Nd3Bi2O2 (I4/mmm) by r2SCAN+rVV10 => mean atomic volume 24.8 Å^3/atom
Ir₄Ge₃Sb₆Te₃ (#148) by DFT (r2SCAN) => mean atomic volume 24.2 Å^3/atom
Y3HfInAlSi4 (Pm) by DFT (r2SCAN) => mean atomic volume 20.0 Å^3/atom
Tc8BC (P-6m2) by DFT (PBEsol) => mean atomic volume 12.4 Å^3/atom
ScAlTeO6 (P312) by hybrid DFT (HSE06) => mean atomic volume 10.8 Å^3/atom
Sn₅S₆ (#12) by r2SCAN+rVV10 => mean atomic volume 24.3 Å^3/atom
ordered In₀.₇₅Ga₀.₂₅N (#121) by DFT (r2SCAN) => mean atomic volume 14.4 Å^3/atom
Mg₂CdGa₂Sb₂Se₃ (#44) by DFT (r2SCAN) => mean atomic volume 28.1 Å^3/atom
ordered K₀.₅Na₀.₅Au₂ (#216) by BEEF-vdW => mean atomic volume 23.1 Å^3/atom
MgNi₂H₄ (#63) by DFT (PBEsol) => mean atomic volume 7.0 Å^3/atom
Ta₂ZnC (#194) by DFT (PBEsol) => mean atomic volume 14.0 Å^3/atom
CsAlS₂ (#15) by DFT (r2SCAN) => mean atomic volume 31.3 Å^3/atom